First-principles data

Calculations on monoclinic Al2 Ga2 Ge1 O8 (Cm, #8) with SevenNet-l3i5 (machine-learned potential) (remark: without LO-TO splitting) yield a highest phonon wavenumber at q = 0 (without LO–TO splitting) of 811 cm-1.
With r2SCAN meta-GGA, we obtain for MgCu2-type SrAl₂ (Fd3̄m, #227) (remark: without LO-TO splitting) a highest phonon wavenumber at q = 0 (without LO–TO splitting) of 289 cm-1.